1. Ba3BiO3I3 (space group P21/m): r2SCAN+rVV10 formation energy -2.27 eV/atom
2. ScRh3 (space group Pm-3m): DFT (PBE) magnetic moment 0.00 μB/atom